Calculated properties

crystal & system & theory & remark & rms width of the whole ESR spectrum from In, Ga and H hyperfine coupling [mT] & standard deviation of the complete electron paramagnetic resonance line shape from hyperfine coupling to all indium, gallium and hydrogen nuclei but the single largest contributor [mT] & spin participation ratio (as a fraction of a cell of about 170 atoms) \\
\hline
amorphous gallium zinc oxide with an atomic Ga:Zn ratio of 2:1 & O vacancy holding one H (charge 0; as H on metal; the missing O was bonded to 2 Ga and 2 Zn; nearest metals Ga at 1.8 Å, Ga at 2.0 Å, Zn at 2.1 Å, Zn at 2.7 Å and Zn at 2.8 Å) & DFT-r2SCAN & not checked against measurements; a learned potential made the glass; this form is never the stable one in HSE06 & 119.0 & 10.7 & 0.029 \\